Task: estimate the r2SCAN result for thorium pyrophosphate (ThP₂O₇) (#4).
Answer: electron self-trapping energy 1.24 eV, depth of the self-trapped electron's level 2.51 eV and depth of the level of an electron self-trapped on Th 2.51 eV

Q: What does r2SCAN give for Sn₃V₄O₁₆ (#12)?
A: The electron self-trapping energy is 0.50 eV, the depth of the self-trapped electron's level is 1.52 eV and the depth of the level of an electron self-trapped on V is 1.52 eV.

Task: estimate the r2SCAN result for AgPb2Nb3O10 (Imm2).
Answer: electron self-trapping energy 0.16 eV and depth of the self-trapped electron's level 0.71 eV

Task: estimate the r2SCAN result for ZnSn₅(PO₄)₆ (#146).
Answer: electron self-trapping energy 1.63 eV, depth of the self-trapped electron's level 3.71 eV and depth of the level of an electron self-trapped on Sn 3.71 eV

Q: What does r2SCAN give for lanthanum tantalate (LaTaO₄) (#141)?
A: The electron self-trapping energy is 0.59 eV, the depth of the self-trapped electron's level is 2.03 eV and the depth of the level of an electron self-trapped on Ta is 2.03 eV.

Q: What does r2SCAN give for LuAM (Lu₄Al₂O₉) (#14)?
A: The electron self-trapping energy is 0.26 eV, the depth of the self-trapped electron's level is 1.94 eV and the depth of the level of an electron self-trapped on Lu is 1.94 eV.

Q: What does r2SCAN give for NbSbO₅ (#9)?
A: The electron self-trapping energy is 0.30 eV and the depth of the self-trapped electron's level is 0.95 eV.

Task: estimate the r2SCAN result for MgZnMoO₅ (#12).
Answer: electron self-trapping energy 0.85 eV, depth of the self-trapped electron's level 1.87 eV and self-trapping energy of an electron on a metal or metalloid 0.85 eV